Simulation summary

## Ag5Ge2Sr (Immm, orthorhombic)
DFT (r2SCAN) results
Ag 4d electron count per atom (filled states): 9.8
Ag 4d-band center vs. E_F (occupied states): -4.89 eV
Ge 4s electron count per atom (filled states): 1.6
Ge 4s-band center vs. E_F (occupied states): -8.63 eV
Ge 4p electron count per atom (filled states): 3.5
Ge 4p-band center vs. E_F (occupied states): -2.67 eV